Computed values

Crystal, Symmetry, System, Theory, Remark, Result
alpha-Al2O3, R-3c, "La on Al's site next to interstitial O, charge +1, C1 symmetry", PBEsol at r²SCAN's lattice, -, O-O bond distance at the defect site 1.371 Å
α-quartz SiO2, P3221, "As on Si's site next to interstitial O, charge +1, C1 symmetry", RPBE at r²SCAN's lattice, -, O-O bond distance at the defect site 1.489 Å
bixbyite In2O3, "Ia-3, no. 206", "complex formed by Ga substituting for In and an O self-interstitial, charge 0, C1 symmetry", RPBE at r²SCAN's lattice, -, O-O bond distance at the defect site 1.498 Å
clean surface of InGaZnO4 in the amorphous phase, -, "O atom (bonded to O, In and Zn of the surface) of adsorbed atomic O, coverage 0.86 per nm²", r²SCAN+rVV10, "one small patch, and a learned potential made the glass; a bond of the surface opens", O–O bond length to the surface 1.49 Å; distance from adsorbate O to the bonded surface In atom 2.05 Å; distance from adsorbate O to the bonded surface Zn atom 2.13 Å; perpendicular height above the outermost heavy atom of the adsorbate-free substrate -2.5 Å
"Ru(0001), with a full layer of H in fcc hollows", -, "O atom (bonded to O, and to 2 Ru of the surface) of intact adsorbed O2, coverage 0.99 per nm²", r²SCAN+rVV10, "at best metastable, as a reacted form is lower; a bond of the surface opens", length of the O–O bond 1.40 Å; min. O-Ru bond length (to surface) 2.11 Å; longest O–Ru bond length to the surface 2.12 Å; perpendicular height above the outermost heavy atom of the adsorbate-free substrate 1.7 Å
m-HfO2, -, "complex formed by Ti substituting for Hf and an O self-interstitial, charge 0, at a 3-fold site of O, C1 symmetry", r2SCAN, -, O-O bond distance at the defect site 1.478 Å; net spin magnetic moment 0 μB
monoclinic ZrO2, -, "complex formed by Si substituting for Zr and an O self-interstitial, charge 0, at a 3-fold site of O, C1 symmetry", RPBE at r²SCAN's lattice, the structure may be metastable in r2SCAN, O-O bond distance at the defect site 1.466 Å; shortest Si–O bond length at the defect 1.675 Å